At the PBEsol level, AuIr<sub>2</sub> (I4/mmm) (at the lattice parameters of Ir<sub>2</sub>Pt) shows a ρ(300 K) of 11 micro-ohm cm. At the PBEsol level, Al<sub>2</sub>B<sub>3</sub>N<sub>5</sub> (R3m) ((0001)-plane biaxial strain: -2.25%) shows a lowest optical-branch frequency at the BZ center (negative for an imaginary mode) of 125.0 cm⁻¹, a lattice thermal conductivity (κ<sub>xx</sub> + κ<sub>yy</sub> + κ<sub>zz</sub>)/3 at 300 K of 127.9 W/m-K, a basal-plane (⊥ c) lattice thermal conductivity at T = 300 K of 166.2 W/m-K and a directionally averaged lattice thermal conductivity at 300 K without isotope scattering of 136.3 W/m-K. At the HSE06 level, CoNb<sub>4</sub>PdTi<sub>6</sub> (I4/mmm) ((110)-plane biaxial strain: +0.5%) shows an atomic volume of 16 Å^3/atom. According to r2SCAN, Hg<sub>3</sub>MgTe<sub>4</sub> (P-43m) has a lattice thermal conductivity (κ<sub>xx</sub> + κ<sub>yy</sub> + κ<sub>zz</sub>)/3 at 300 K of 0.841 W/m-K. According to r2SCAN, copper(I) tetracyanoborate (CuBC<sub>4</sub>N<sub>4</sub>) (P-43m) ((111)-plane biaxial strain: -2.4%) has an atomic volume of 15 Å^3/atom. According to M08-HX, Ba<sub>2</sub>Hf<sub>3</sub>S<sub>8</sub> (C2/m) has a theoretical band gap of 4.9 eV. At the HSE06+D3(BJ) level, Hf<sub>2</sub>Te<sub>6</sub>Ti (P-3m1) shows an atomic volume of 27 Å^3/atom. According to PET-OMat-S (machine-learned potential), CoMn8 (I4/mmm) (on the lattice of CoNi8) has a lowest optical-branch frequency at the BZ center (negative for an imaginary mode) of 148.6 cm⁻¹.